We ran LAK on r2SCAN geometries on a Zn atom (bonded to 4 O; to 5 O without the defect; 2.77 Å from the defect) at interstitial H (charge -1; as H on metal; nearest metals Zn at 1.6 Å, Zn at 1.6 Å, Zn at 2.8 Å, Zn at 2.9 Å and Zn at 3.2 Å) in amorphous ternary oxide containing gallium and zinc in a mole ratio of 1 to 5 (remark: such values missed their lab check; a learned potential made the glass; usually not the lowest form at this charge; includes a lasting rearrangement of the glass; the sign means little, as η is near 1) and found that its ⁶⁷Zn C_Q is -26.9 MHz.

We ran HSE06 on r2SCAN geometries on a Zn atom (neighbours O at 1.95, 1.97 and 1.98 Å; H at 1.66 Å; nearest metal Zn at 2.92 Å; 1.66 Å from the defect) at an O vacancy with one H 2.6 Å away (charge +1; as H on metal; the missing O was bonded to 1 In and 3 Zn; the metals nearest to the vacant site are Zn at 2.4 Å, Zn at 2.6 Å, Zn at 2.7 Å, In at 2.9 Å and Zn at 3.1 Å) in amorphous ternary oxide containing indium and zinc in a mole ratio of 1 to 5 (remark: such values missed their lab check; a learned potential made the glass; includes a lasting rearrangement of the glass) and found that its ⁶⁷Zn C_Q is 13.5 MHz and its EFG asymmetry parameter η is 0.83.

We ran LAK on r2SCAN geometries on a Zn atom (bonded to 5 O; 3.86 Å from the defect) at interstitial H (charge -1; as a hydroxyl; nearest metals Zn at 2.2 Å, In at 2.5 Å, Zn at 2.5 Å, Zn at 2.6 Å and Zn at 2.7 Å) in amorphous In-Zn oxide (In:Zn = 1:2) (remark: such values missed their lab check; a learned potential made the glass; it may ionize in a larger cell; metals trap two of the electrons, and in HSE06 such forms are almost never as stable as charge +1; includes a lasting rearrangement of the glass) and found that its ⁶⁷Zn C_Q is 8.0 MHz.

When a Zn atom (bonded to 4 O; 3.85 Å from the defect) at an O vacancy (charge +2; the missing O was bonded to 1 Ga and 2 Zn; nearest metals Zn at 2.1 Å, Zn at 2.1 Å, Ga at 2.5 Å, Zn at 2.9 Å and Zn at 3.3 Å) in amorphous ternary oxide containing gallium and zinc in a mole ratio of 1 to 2 is calculated with LAK on r2SCAN geometries (remark: such values missed their lab check; a learned potential made the glass; includes a lasting rearrangement of the glass), the ⁶⁷Zn C_Q is 26.3 MHz.

When a Zn atom (bonded to 4 O; 3.68 Å from the defect) at an O vacancy holding one H (charge +1; as H on metal; the missing O was bonded to 4 In; nearest metals In at 2.1 Å, In at 2.2 Å, In at 2.4 Å, In at 2.7 Å and Zn at 3.0 Å) in amorphous mixed oxide of indium, gallium and zinc in the atomic proportions 2:1:3 is calculated with r²SCAN (remark: such values missed their lab check; a learned potential made the glass), the ⁶⁷Zn C_Q is 19.4 MHz and the EFG asymmetry parameter η is 0.72.